Simulation summary

Calculations on the reaction NiCp(NO)* → Ni(cyclo[CCHCHCHCH])(NO)* + H* on Si-terminated NiSi2(111) precovered with 2.6 N(CH3)2 per nm² (in-plane cell area 1.15 nm²) with optB88-vdW//rev-vdW-DF2 (remark: the same calculation in rev-vdW-DF2 missed its lab check on clean surfaces' barriers; the barrier may be too low, as DFT didn't follow the whole path; it binds differently on the clean surface) yield an energy of the transition state less that on the clean surface, both relative to the gas of 0.40 eV.